Crystal	Space group	System	Theory	Electron work function [eV]	experiment
ZrN (zirconium nitride)	#194	(10-10) slab, 8.2 Å film	PBEsol	3.4	ZrN (Fm-3m): work function = 3.9 eV
L10 ZnNi(110) surface	-	5.8 Å film	vdW-DF2	4.4	-
TiWN	P3m1	(11-20) surface, 7.5 Å film	revPBE	3.5	-
delafossite CoPtO₂(11-20) surface	-	4.3 Å film	WC	4.7	-
IrPtGe₂ (iridium platinum germanide)	#31	(100) slab, 5.5 Å film	PBEsol	4.8	-
intermetallic TiRu₂Cu(110) surface	#123	6.5 Å film	PBEsol	4.8	-
Fe₂O₃ (iron oxide)	#167	(10-11) slab, 7.8 Å film	PBEsol	5.2	Fe2O3 (γ, spinel type, Fd-3m): work function = 3.9 eV
intermetallic BaMg₂	-	(10-10) surface slab, about 11 Å thick, with In for the outermost Mg	vdW-DF-C09	1.7	-
TaGeSi(0001) surface	#153	6.6 Å film	PBE	4.2	-
Zr₂HfCN₂(010) surface	#44	6.9 Å film	PBE	2.6	-
intermetallic Ag₂Cd(110) surface	#71	9.8 Å film	PBE	4.4	-
B2 RhY(110) surface	-	4.8 Å film	PBE	3.4	-